DFT results

Within DFT-r2SCAN, K3AuHgC16 (space group P-6m2) is found to have a density of 3.63 g/cm³, an energy above the lowest-energy combination of other phases of -8 meV/atom and a DOS at E$_{F}$ of 0.23 per eV per atom.
Na$_{2}$PtIn (space group F$\bar{4}$3m, no. 216) was studied in DFT-r2SCAN, where its density equals 7.55 g/cm³, its atomisation energy per atom equals 2.86 eV per atom and its DOS at E$_{F}$ equals 0.412 per eV per atom.
Rb2PtCd (space group P-3m1) was studied in DFT-r2SCAN, where its density equals 5.18 g/cm³, its energy above the lowest-energy combination of other phases equals 66 meV/atom, its atomisation energy per atom equals 2.20 eV per atom and its DOS at E$_{F}$ equals 0.26 per eV per atom.
Within r2SCAN+rVV10, CaBrCl (calcium bromide chloride) (space group Pbca, no. 61) is found to have a density of 3.27 g/cm³, an energy above the lowest-energy combination of other phases of -1 meV/atom and an atomisation energy per atom of 4.22 eV per atom.
RbKGe2Cl6 (space group P21/m) was studied in r2SCAN+rVV10, where its density equals 2.80 g/cm³, its energy above the lowest-energy combination of other phases equals 1 meV/atom and its atomisation energy per atom equals 3.33 eV per atom.
dolomite-type SrSn(BO3)2 (space group R-3) was studied in r2SCAN+rVV10, where its density equals 4.56 g/cm³, its energy above the lowest-energy combination of other phases equals -11 meV/atom and its atomisation energy per atom equals 6.19 eV per atom.
PbF$_{4}$ (lead tetrafluoride) (space group R$\bar{3}$c, no. 167) was studied in r2SCAN+rVV10, where its density equals 5.91 g/cm³ and its atomisation energy per atom equals 3.37 eV per atom. In experiments on PbF4 (I4/mmm), the cohesive energy is 3.02 eV per atom (heats of formation). In experiments on PbF4 (tetragonal, I4/mmm), the density is 6.7 g/cm³ (298 K).
RbTlO(CO3) (space group Pm) was studied in DFT-r2SCAN, where its density equals 5.70 g/cm³ and its atomisation energy per atom equals 4.49 eV per atom.
Pd5SbAs (space group P4/mmm) was studied in DFT-r2SCAN, where its density equals 10.52 g/cm³, its energy above the lowest-energy combination of other phases equals 12 meV/atom, its atomisation energy per atom equals 4.10 eV per atom and its DOS at E$_{F}$ equals 0.65 per eV per atom.
NaPH$_{2}$S$_{4}$ (space group Fdd2, no. 43) was studied in r2SCAN+rVV10, where its density equals 1.97 g/cm³, its energy above the lowest-energy combination of other phases equals 25 meV/atom and its atomisation energy per atom equals 3.18 eV per atom.
BaMg$_{2}$Al$_{3}$ (space group P6/mmm, no. 191) was studied in DFT-PBEsol, where its density equals 3.17 g/cm³ and its DOS at E$_{F}$ equals 0.46 per eV per atom.
Within r2SCANh, K$_{2}$HgCdSb$_{2}$ (space group P$\bar{4}$m2, no. 115) is found to have a density of 5.47 g/cm³.
Within r2SCAN+rVV10, TiTcRuSb (space group P4/nmm, no. 129) is found to have a density of 10.00 g/cm³, an atomisation energy per atom of 5.79 eV per atom and a DOS at E$_{F}$ of 0.038 per eV per atom.
Pb3O2(OH)Cl (space group Pmc21) was studied in r2SCAN+rVV10, where its density equals 7.82 g/cm³, its energy above the lowest-energy combination of other phases equals -13 meV/atom and its atomisation energy per atom equals 4.00 eV per atom.
Nb$_{2}$GeH$_{2}$ (space group I4/mmm, no. 139) was studied in DFT-PBE, where its density equals 7.58 g/cm³, its energy above the lowest-energy combination of other phases equals 95 meV/atom, its atomisation energy per atom equals 4.67 eV per atom and its DOS at E$_{F}$ equals 0.56 per eV per atom.
Within DFT-r2SCAN, La$_{2}$MgO$_{4}$ (space group P4$_{2}$/ncm, no. 138) is found to have a density of 6.30 g/cm³, an energy above the lowest-energy combination of other phases of 33 meV/atom and an atomisation energy per atom of 6.44 eV per atom.
Within r2SCAN+rVV10, Cs$_{2}$SnGeBr$_{6}$ (space group R3m, no. 160) is found to have a density of 4.30 g/cm³, an energy above the lowest-energy combination of other phases of 19 meV/atom and an atomisation energy per atom of 3.09 eV per atom.
Within DFT-r2SCAN, ThGeWO$_{7}$ (space group R3m, no. 160) is found to have a density of 4.13 g/cm³, an energy above the lowest-energy combination of other phases of 116 meV/atom and an atomisation energy per atom of 6.39 eV per atom.
NaBa$_{2}$TcH$_{6}$ (space group P$\bar{3}$m1, no. 164) was studied in DFT-PBEsol, where its density equals 4.35 g/cm³.
Ga$_{5}$As$_{2}$PS$_{3}$ (space group Pmm2, no. 25) was studied in DFT-r2SCAN, where its density equals 4.23 g/cm³, its energy above the lowest-energy combination of other phases equals 17 meV/atom and its atomisation energy per atom equals 3.54 eV per atom.
Within r2SCAN+rVV10, NaAs4O6Cl (space group C2/m) is found to have a density of 3.77 g/cm³, an energy above the lowest-energy combination of other phases of 36 meV/atom and an atomisation energy per atom of 4.06 eV per atom.
Within DFT-r2SCAN, KCuP (space group P6$_{3}$/mmc, no. 194) is found to have a density of 3.28 g/cm³, an energy above the lowest-energy combination of other phases of 92 meV/atom, an atomisation energy per atom of 3.04 eV per atom and a DOS at E$_{F}$ of 0.65 per eV per atom.
Within DFT-PBEsol, Sc2GaO3(BO3) (space group C2/m) is found to have a density of 3.98 g/cm³.
ScBe$_{2}$H (space group P$\bar{6}$m2, no. 187) was studied in DFT-r2SCAN, where its density equals 2.56 g/cm³, its energy above the lowest-energy combination of other phases equals 257 meV/atom, its atomisation energy per atom equals 3.64 eV per atom and its DOS at E$_{F}$ equals 0.37 per eV per atom.
Within DFT-r2SCAN, SrTa2N2 (space group P-3m1) is found to have a density of 10.95 g/cm³, an energy above the lowest-energy combination of other phases of 285 meV/atom, an atomisation energy per atom of 6.32 eV per atom and a DOS at E$_{F}$ of 0.56 per eV per atom.
Within DFT-r2SCAN, NdTiTaO$_{6}$ (space group Pmc2$_{1}$, no. 26) is found to have a density of 7.04 g/cm³ and an energy above the lowest-energy combination of other phases of 9 meV/atom.
Within DFT-r2SCAN, ScZn$_{2}$ (space group P6/mmm, no. 191) is found to have a density of 5.68 g/cm³, an energy above the lowest-energy combination of other phases of -32 meV/atom, an atomisation energy per atom of 2.72 eV per atom and a DOS at E$_{F}$ of 0.56 per eV per atom.
Within rev-vdW-DF2, Ta$_{2}$WSi$_{6}$ (space group C222, no. 21) is found to have a density of 9.26 g/cm³, an energy above the lowest-energy combination of other phases of 24 meV/atom and a DOS at E$_{F}$ of 0.28 per eV per atom.
Within DFT-r2SCAN, Os$_{2}$HfAl (space group Fm$\bar{3}$m, no. 225) is found to have a density of 15.81 g/cm³, an energy above the lowest-energy combination of other phases of 65 meV/atom, an atomisation energy per atom of 7.11 eV per atom and a DOS at E$_{F}$ of 0.80 per eV per atom.
Al(IO$_{3}$)$_{2}$F (space group P4bm, no. 100) was studied in DFT-r2SCAN, where its density equals 4.47 g/cm³, its energy above the lowest-energy combination of other phases equals 45 meV/atom and its atomisation energy per atom equals 3.62 eV per atom.
MgSc$_{6}$S$_{8}$ (space group Fm$\bar{3}$m, no. 225) was studied in DFT-PBEsol, where its density equals 3.38 g/cm³ and its DOS at E$_{F}$ equals 0.29 per eV per atom.
Within r2SCAN+rVV10, NbNS (space group P2$_{1}$/m, no. 11) is found to have a density of 4.45 g/cm³ and an atomisation energy per atom of 5.92 eV per atom.